Computed values

formula, case, method, remark, result
the reaction Ir(Me-amd)(CO)2* + O* → Ir(Me-amd)(CO)* + CO2* on Ir(111) precovered with 7.4 O per nm², "1.61 nm² cell, Me-amd: N,N'-dimethylacetamidinate", harmonic transition-state theory on r2SCAN+rVV10//rev-vdW-DF2, "the same calculation in rev-vdW-DF2 missed its lab check on clean surfaces' barriers; the barrier may be too high, as the path starts above the reactants' lowest state; the barrier may be too low, as DFT didn't follow the whole path; DFT didn't follow the whole path; may be too fast, as any rise to the separated fragments isn't counted", "log₁₀(k1/s⁻¹), forward step, per site with θ = 1 for each adsorbed reactant, T = 200 °C -5.2; log₁₀(k1/s⁻¹), forward step, per site with θ = 1 for each adsorbed reactant, T = 300 °C -1.8; log₁₀(k1/s⁻¹), forward step, per site with θ = 1 for each adsorbed reactant, T = 400 °C 0.7"
reaction Ni(CH2CHCH)(Cp)* → Ni(Cp)* + CH2CHCH* on Al-terminated NiAl(100), -, harmonic transition-state theory on RPBE//rev-vdW-DF2, an earlier saddle may be higher, "log10 of the rate constant of the forward reaction in s⁻¹ at 200 °C 11.7; log10 of the rate constant of the forward reaction in s⁻¹ at 300 °C 12.0; log10 of the rate constant of the forward reaction in s⁻¹ at 400 °C 12.3; 300 °C reverse rate constant per site at unit coverages, log10(k/s⁻¹) 0.1"
the reaction Ru(cymene)(tmm)* → Ru(cyclo[C(C(CH3)2)CHCHC(CH3)CHCH])(tmm)* + H* on Ru(0001) precovered with 7.5 O per nm², "1.59 nm² cell, cymene: p-cymene, tmm: trimethylenemethane", harmonic transition-state theory on rev-vdW-DF2, "this method missed its lab check on clean surfaces' barriers; the barrier may be too high, as the path starts above the reactants' lowest state; may be too fast, as any rise to the separated fragments isn't counted", log10 of the rate constant of the forward reaction in s⁻¹ at 200 °C 1.1; log10 of the rate constant of the forward reaction in s⁻¹ at 300 °C 3.1; log10 of the rate constant of the forward reaction in s⁻¹ at 400 °C 4.5
loss of one H from SiH3OC(CF3)(CHC(CF3)(O))* to form SiH2OC(CF3)(CHC(CF3)(O))* and H* on rhodium (100), -, harmonic transition-state theory on optB88-vdW//rev-vdW-DF2, the same calculation in rev-vdW-DF2 missed its lab check on barriers; it probably has a faster way to split; the saddle is mainly another motion than the bond's breaking, "log10 of the rate constant of the forward reaction in s⁻¹ at 200 °C 11.6; log10 of the rate constant of the forward reaction in s⁻¹ at 300 °C 11.9; log10 of the rate constant of the forward reaction in s⁻¹ at 400 °C 12.1; 300 °C reverse rate constant per site at unit coverages, log10(k/s⁻¹) 2.6; log10 of the probability of reaction per surface impingement from the gas at 300 °C 0.0"